With transition-state theory on rev-vdW-DF2//r²SCAN+rVV10, we obtain for MoCl5 adsorbed on a full inhibitor layer of aniline (bound by aniline + OH* → C6H6N* + H2O; 2.7 per nm²) on non-crystalline TiO2 with 4.1 surface OH groups per square nanometer (A = 1.46 nm², P = 10 Pa) (remark: not checked against measurements; its electronic state is in doubt; one patch of a glass that a learned potential made; with estimated vibrations) a lg θeq for molecular adsorption at 400 °C, with no reactions considered of -6.4.
With r2SCAN meta-GGA, we obtain for tetragonal (P42/nmc) Hf0.5Zr0.5O2 (clamped to the polar phase's (111) plane at -3% biaxial strain, in its own lowest orientation, one quasi-random Hf16Zr16O64 cell) (remark: not checked against measurements; the tetragonal cell is distorted, and is tetragonal only on average) a calculated band gap of 4.99 eV.
Calculations on a neutral N atom interacting with a neutral Na atom in vacuum (lowest electronic state found, head-on collision, vs. center-of-mass energy) with scalar-relativistic CCSD(T) (remark: not checked against measurements) yield a distance of closest approach r0 at E = 1 eV of 1.633 Å, a distance of closest approach r0 at E = 3 eV of 1.483 Å, a distance of closest approach r0 at E = 10 eV of 1.194 Å, a distance of closest approach r0 at E = 30 eV of 0.897 Å, a distance of closest approach r0 at E = 100 eV of 0.640 Å and a distance of closest approach r0 at E = 300 eV of 0.4519 Å.
Calculations on O on N's site next to interstitial H in Si2N2O (Cmc21) (charge -1, spin 1/2, about C1 symmetry, nucleus: N with 3 Si at 1.72 to 1.81 Å, 3.58 Å from the atom with the most spin) with HSE06 hybrid DFT (remark: this charge is never the stable one) yield a smallest-magnitude principal value of the ¹⁴N hyperfine tensor of 13.1 MHz, a ¹⁴N HFC principal value Aii (second largest in magnitude) of 13.4 MHz, a largest-magnitude principal value of the ¹⁴N hyperfine tensor of 15.6 MHz and a core polarisation term of the ¹⁴N isotropic HFCC of -0.26 MHz.
With transition-state theory on optB88-vdW//r²SCAN+rVV10, we obtain for RuO4 adsorbed on TiN(111) with θ(O) = 1 at the next N sites and θ(H) = 1/3 on top of the O (surface cell area 0.93 nm²) (remark: not checked against measurements; includes a rearrangement of the surface) an Arrhenius activation energy Ea,des for desorption of the intact molecule, T = 250 °C of 3.10 eV, a log10 of the rate coefficient for molecular desorption in s⁻¹ at 150 °C of -20.6, a log10 of the rate coefficient for molecular desorption in s⁻¹ at 250 °C of -13.5, a log10 of the rate coefficient for molecular desorption in s⁻¹ at 350 °C of -8.8 and a log10 of the rate coefficient for molecular desorption in s⁻¹ at 450 °C of -5.3.
With HSE06 (relaxed in HSE06), we obtain for one H sitting in an O vacancy of amorphous Ga-Zn oxide having Ga:Zn = 2:1 (remark: a learned potential made the glass; not checked against measurements) a σ over sites of the H insertion energy per atom, from H2 gas into the vacancy, empty charge state 0, filled charge state +1, EF = CBM of 0.36 eV and a σ over sites of the H insertion energy per atom, from H2 gas into the vacancy, empty charge state +2, filled charge state +1, EF = CBM of 0.50 eV.
Calculations on an O atom (bonded to 4 In at 2.10 to 2.23 Å) (the higher in coupling of 2 such) in amorphous In2O3 (quenched structure 2, no defects) with r2SCAN meta-GGA (remark: such values missed their lab check; a learned potential made the glass) yield an oxygen-17 quadrupolar coupling C_Q of 2.33 MHz and an EFG asymmetry parameter η of 0.62.
Calculations on the band of the bend of SiH bonded to three N (the lower in wavenumber of 2 such; 15 modes per cell) on β-Si3N4(0001) with 6.0 Si-H and 6.0 NH per nm² (1.5 nm² cell) with GGA-PBEsol (remark: not checked against measurements; rough, from few k-points) yield an IR intensity per cell summed over both in-plane directions of 4500 km/mol.
Calculations on cyclo[C(CHC)CHCCHCHCH]_ads → cyclo[C(CHC)CCCHCHCH]_ads + H_ads at the ruthenium (10-11) surface with r²SCAN+rVV10//rev-vdW-DF2 (remark: the same calculation in rev-vdW-DF2 missed its lab check) yield a barrier height from the adsorbed reactant to the transition state of 0.63 eV.
With r2SCAN meta-GGA, we obtain for an O atom (bonded to 4 In at 2.14 to 2.38 Å) in amorphous multicomponent oxide with In, Ga and Zn cations in a mole ratio of 2:2:1 (quenched structure 4, no defects) (remark: such values missed their lab check; a learned potential made the glass) an oxygen-17 quadrupolar coupling C_Q of 1.60 MHz and an EFG asymmetry parameter η of 0.27.
With LAK on r²SCAN geometries, we obtain for an O atom (bonded to 1 Ga and 2 Zn at 1.83 to 1.98 Å) in amorphous multicomponent oxide with In, Ga and Zn cations in a mole ratio of 1:3:6 (quenched structure 4, no defects) (remark: such values missed their lab check; a learned potential made the glass) an oxygen-17 quadrupolar coupling C_Q of 5.36 MHz.
With PBEsol on r²SCAN+rVV10 geometries, we obtain for anatase TiO2 with 1 Lu for Ti and 1 Ta for Ti in 8 formula units (lowest arrangement found, stress-free, space group P2, the ideal anatase cell's axes a ≤ b) (remark: this method missed its lab check; its symmetry isn't settled) an electronic contribution to the permittivity along a of 6.13, an ε^∞_bb of 6.13 and a high-frequency dielectric constant along c of 5.56.
With LAK on r²SCAN geometries, we obtain for an O atom (neighbours Ga at 1.82 Å (which has 3 O), Zn at 1.89 Å (4 O), Zn at 1.94 Å (4 O); 2.87 Å from the defect) at interstitial H (charge -1; as H on metal; nearest metals Ga at 1.6 Å, Zn at 3.1 Å, Zn at 3.2 Å, Ga at 3.2 Å and Zn at 3.3 Å) in a-InGaZnO4 at a low density of 5.24 g/cm³ (remark: such values missed their lab check; a learned potential made the glass; usually not the lowest form at this charge) an oxygen-17 quadrupolar coupling C_Q of 3.98 MHz and an EFG asymmetry parameter η of 0.29.
With HSE06 hybrid DFT, we obtain for Be at the Si position (Be_{Si}) in α-quartz O2Si (No. 154) (N↑ − N↓ equivalent to 1 μB at q = -1 and 0 μB at q = -2) (remark: such values missed their lab check) a full width at half maximum of the emission band at 0 K for electron capture at charge -1 of 0.70 eV and a spectral width of the emission at T = 0 K (h⁺ capture, initial q = -2) of 0.50 eV.
Calculations on the gas-phase reaction [Mo(OEt)5]2 → 2 Mo(OEt)5 with a collision-limit estimate on r²SCAN-D4//PBE0-D3(BJ) (remark: not checked against measurements; a ground state's spin is unsure) yield a log10 of an upper bound on the high-pressure rate constant in s⁻¹ at 200 °C of 7.8, a log10 of an upper bound on the high-pressure rate constant in s⁻¹ at 300 °C of 10.2 and a log10 of an upper bound on the high-pressure rate constant in s⁻¹ at 400 °C of 11.8.
With B2GP-PLYP-D3(BJ)//ωB97X-D3(BJ), we obtain for the dissociation of SiHBrI2 into SiHI2 and Br in the gas phase (remark: not checked against measurements) a BDE(0 K) of 3.69 eV.